DFT (r2SCAN) run on Al at the Σ5 (210)[001] symmetric tilt grain boundary in bcc Mo, substituting on the most compressed Mo site, one solute atom per 0.89 nm² (remark: this method missed its lab check) finished: segregation energy ΔE_seg from a bulk Mo substitutional site (negative if bound) = -0.19 eV